Simulation summary

* monoclinic zirconium(IV) oxide, Tc-on-Zr substitution, charge -1, spin 1, about C1 symmetry, nucleus: Tc with 6 O at 2.00 to 2.22 Å, part of the defect and with the most spin: r²SCAN on HSE06 geometries (remark: transition-metal guests' couplings missed their lab check; the orbital term is left out, and may be large) a_iso for technetium-99 -357 MHz, technetium-99 anisotropic hyperfine coupling b (A∥ = a + 2b) 68.2 MHz
* beta-Ga2O3 in C2/m, Tc on Ga's site, charge +2, spin 1, on the Ga site with 6 O at a mean 2.00 Å, about C1 symmetry, nucleus: Tc with 6 O at 1.84 to 2.05 Å, part of the defect and with the most spin: DD-PBE0 on HSE06 geometries (remark: transition-metal guests' couplings missed their lab check; the orbital term is left out, and may be large) a_iso for technetium-99 -349 MHz, technetium-99 anisotropic hyperfine coupling b (A∥ = a + 2b) 65.7 MHz
* B1 magnesium monoxide, Tc-on-Mg substitution, charge 0, spin 1/2, about D4h symmetry, nucleus: Tc with 6 O at 2.15 to 2.21 Å, part of the defect and with the most spin: DD-PBE0 on HSE06 geometries (remark: transition-metal guests' couplings missed their lab check; the orbital term is left out, and may be large) a_iso for technetium-99 -408 MHz, technetium-99 anisotropic hyperfine coupling b (A∥ = a + 2b) -133 MHz